Compound; Space group; Functional; Lightness (L*); a*; b* value; CIELAB chroma C*
Ag1 Ca1 Pd2; P4/mmm; r²SCAN; 75; 4; 4; 5